Simulation summary

- AlN, $\mathrm{Si_{Al}}$–$\mathrm{Zr_{Al}}$ center, charge 0, spin 1, about C1 symmetry, nucleus: Al with 4 N at 1.87 to 1.92 Å, 2.88 Å from the atom with the most spin: PBEsol on HSE06 geometries (remark: the isotropic part lacks core polarization) isotropic ²⁷Al hyperfine coupling a 11.8 MHz, axial ²⁷Al hyperfine coupling b (A∥ = a + 2b) 0.65 MHz
- reaction Rh(CH2CHCHCH2)(Cp)* → Rh(CH2CHCCH2)(Cp)* + H* on Rh(111) precovered with 5.7 NH per nm², slab area 1.57 × 10⁻¹⁴ cm² per cell: harmonic transition-state theory on rev-vdW-DF2 (remark: this method missed its lab check on clean surfaces' barriers; an adsorbate's ring lies on the surface, and has nearly left its metal; an adsorbed state may be short-lived; may be too fast, as any rise to the separated fragments isn't counted) log10 of the forward rate constant in s⁻¹ (200 °C) 1.0, log10 of the forward rate constant in s⁻¹ (300 °C) 3.1, log10 of the forward rate constant in s⁻¹ (400 °C) 4.5
- Ta$_{2}$AlC in P6$_{3}$/mmc, hexagonal, $\mathrm{Ni_{Al}}$ defect: RPBE on r2SCAN geometries (remark: not checked against measurements) solution energy (against bulk Ni and bulk Al) 0.70 eV
- IrO$_{2}$ in P4$_{2}$/mnm, tetragonal, $\mathrm{B_{i}}$ migration, along [001], the fastest diffusion direction, p(B$_{2}$H$_{6}$) = p(H$_{2}$) = 1 bar, assuming a dilute solution and no compound formation: RPBE + harmonic transition-state theory on rescaled r2SCAN geometries and vibrations (remark: not checked against measurements; beyond the dilute limit, so only a formal value) log10 of the permeability in atoms/(m s) (100 °C) 11.0, log10 of the permeability in atoms/(m s) (400 °C) 18.4, log10 of the permeability in atoms/(m s) (800 °C) 21.9
- initially bare amorphous InGaZnO4, then modified (added HCl: 6.0 per nm²), recoil ejection of H2O from the surface, kick along the outward normal to the group H2O as a whole, which has 1 O-Ga bond to the surface and whose O lies 1.87 Å below the highest atom, 1.16 nm² cell at 0 K, one trajectory after a recoil of 2.936 eV: r2SCAN molecular dynamics (remark: may be off, as the trajectory didn't conserve energy well; a learned potential made the glass) largest displacement in the slab (as the H2O comes clear) 0.60 Å
- α-cristobalite SiO2(101) with 4.9 single silanols per nm², band of the bend of OH bonded to Hf and Si (mixed with the bend of OH bonded to Si; one mode per cell) at the reacting site after the step Hf-O-H* + AlMe3 → Hf-O-AlMe2* + CH4 (earlier: HfCl4 binds at O-H and loses Cl as HCl, then H2O replaces the grafted group's Cl with OH, releasing HCl (three times)), 1.6 nm² cell: r2SCAN+rVV10 (remark: such values missed their lab check in r2SCAN+rVV10; the product may have lower forms) harmonic wavenumber 1082 cm-1
- cation–anion co-doped tetragonal HfO$_{2}$ (P42/nmc) with Y on 6.25% of cation sites and H on 3.12% of anion sites, no applied stress, one SQS realization with cell contents Hf$_{30}$Y$_{2}$O$_{62}$H$_{2}$: r2SCAN+rVV10 effective coordination number of H 2.7, mean bond length of H 2.104 Å
- a single Pb adatom on Ir(100): r2SCAN+rVV10 distance to the nearest Ir atom (at the easiest hop's saddle) 2.71 Å, height above the clean surface's outermost atom (at the easiest hop's saddle) 2.34 Å, Bader charge (at the easiest hop's saddle) 0.67 e, magnitude of its Hirshfeld spin moment (at the easiest hop's saddle) 0.00 μB
- tetragonal Hf$_{0.5}$Zr$_{0.5}$O$_{2}$:Sn (P42/nmc, Sn at 6.25% of cations), in-plane lattice fixed to the polar phase's (001) plane at -2% biaxial strain, most stable orientation of this phase, one Hf$_{15}$Zr$_{15}$Sn$_{2}$O$_{64}$ special quasirandom structure: HSE06 on r2SCAN+rVV10 geometries (remark: not checked against measurements) highest filled level relative to the polar Pca21 film's (aligned at the anions) -0.10 eV, lowest empty level relative to the polar Pca21 film's (aligned at the anions) 0.10 eV
- diffusion of the pair of substitutional B and a vacancy on Si sites along the coincidence interface of tetragonal WSi2(110) with Ti-terminated TiN(111), matched at 4:9 surface cells, rotated by 0.2°, TiN strained by 1.2% and 0.4%: DFT-r2SCAN (remark: this method missed its lab check; an idealized interface) migration barrier (along [-111]) 2.43 eV, migration barrier (in the plane, perpendicular to [-111]) 2.43 eV, migration barrier in the easiest direction minus the bulk's 1.73 eV, migration barrier in the easiest direction minus the bulk's, plus the segregation energy 0.34 eV
- S_Si defect 2.1 Å beneath the Sc-terminated (010) surface of ScSi, axes labelled so that c < a < b: RPBE on rescaled rev-vdW-DF2 geometries (remark: the same calculation in rev-vdW-DF2 missed its lab check on pure metals; run without spin, though it may be magnetic) substitution energy (S taken from gaseous H2S minus H2, Si returned to solid Si) -0.29 eV
- reaction Ru(EtCp)2* → Ru(cyclo[C(CHCH3)CHCHCHCH])(EtCp)* + H* on Al-terminated RuAl(100) precovered with 13.6 H per nm², slab area 1.61 × 10⁻¹⁴ cm² per cell: harmonic transition-state theory on RPBE//rev-vdW-DF2 (remark: may be too fast, as any rise to the separated fragments isn't counted) log10 of the forward rate constant in s⁻¹ (200 °C) -0.4, log10 of the forward rate constant in s⁻¹ (300 °C) 1.8, log10 of the forward rate constant in s⁻¹ (400 °C) 3.4